formula  space group  functional  remark  computed bandgap [eV]
SmDy₂YN₄  P2/m  HSE06  4f levels left out  0.83
NaGd₃Ti₂Sb₂O₁₄  C2/m  r2SCAN  -  2.85
CaAg₃In₃  Pmmn  r2SCAN  -  0.00
Sr₂GaSi₃  Fmmm  r2SCAN  -  0.00
KSnO2  P-1  HSE06  -  3.61
Ba₃Bi₂F₁₂  P1  HSE06  -  6.77
Nd₄Os₆O₁₉  I23  HSE06  4f levels left out  0.46
Ca₃MoN₃  P6₃/m  HSE06  -  0.00
RbGdCu2P2  P-3m1  HSE06  -  0.00
C14H15Br2NO  P-1  r2SCAN+rVV10  -  3.83
FrLiWO₄  I4̄  HSE06  -  5.92
AgMnO₃  P1̄  HSE06  -  0.85